First-principles data

Crystal & Space group & Case & Method & Remark & Result \\
\hline
trigonal AgAuCl$_{6}$ & #149 & applied [0001]–[1$\bar{1}$00] shear of +2.25% & DFT-r2SCAN & without LO-TO splitting & highest-frequency Γ mode without LO–TO splitting 304 1/cm \\
Ba2AuIn3 & Cm & - & DFT-PBEsol & - & electronic density of states near the Fermi level (within about 0.2 eV) 0.721 states/eV per atom \\